Y2Ni4ZnGe3 (yttrium nickel zinc germanide) [P-4m2]; DFT-r2SCAN; color coordinate L*: 76; a*: 2; CIELAB yellow-blue coordinate b*: 9; C*ab: 9
Zr-Ir-Ga compound Zr2Ir2Ga [Immm]; DFT-r2SCAN; color coordinate L*: 71; a*: 6; CIELAB yellow-blue coordinate b*: -2; C*ab: 6